DFT results

## Sr₂Ca₄As₃F₂ in I4/mmm, tetragonal
r2SCAN results
average Bader charge of Sr: 1.42 e
average Bader charge of Ca: 1.39 e
average Bader charge of As: -2.20 e
average Bader charge of F: -0.91 e

## Mg₄Ir₂AlSi in P6̄m2, hexagonal
r2SCAN results
average Bader charge of Mg: 1.55 e
average Bader charge of Ir: -4.02 e
average Bader charge of Al: 1.68 e
average Bader charge of Si: 0.18 e

## SrTb2O4 in Pnma
r2SCAN results
average Bader charge of Sr: 1.57 e
average Bader charge of Tb: 2.13 e
average Bader charge of O: -1.46 e

## C₁₆H₂₀N₂O in C2, monoclinic
r2SCAN+rVV10 results
average Bader charge of C: 0.14 e
average Bader charge of H: 0.08 e
average Bader charge of O: -1.28 e
average Bader charge of N: -1.32 e

## GeOSe in Cc, monoclinic
r2SCAN results
average Bader charge of Ge: 1.77 e
average Bader charge of O: -1.24 e
average Bader charge of Se: -0.53 e

## Co₂ZnC in R3m, rhombohedral
r2SCAN results
average Bader charge of Co: 0.38 e
average Bader charge of Zn: 0.15 e
average Bader charge of C: -0.92 e

## BaSrAg in I4mm, tetragonal
r2SCAN results
average Bader charge of Ba: 0.83 e
average Bader charge of Sr: 0.76 e
average Bader charge of Ag: -1.59 e

## Sr₄NiFe₃O₁₂ in Im3̄m, cubic
r2SCAN+U results
average Bader charge of Sr: 1.63 e
average Bader charge of Ni: 1.48 e
average Bader charge of Fe: 1.96 e
average Bader charge of O: -1.16 e